Computed values

At the GGA-PBEsol level, tetragonal beryllium sulfide (BeS) (P4<sub>2</sub>/mnm) (uniaxially strained by -0.5% along [001]) shows an energy relative to the unstrained cell of 0.231 meV/atom and a uniaxial stress, positive in tension of -0.836 GPa.
According to EAM (force field), tetragonal Ti<sub>4</sub>Ag (I4/mmm) (+1.5% shear, axes [100] and [001]) has an energy relative to the unstrained cell of 0.648 meV/atom and a shear stress of 0.762 GPa.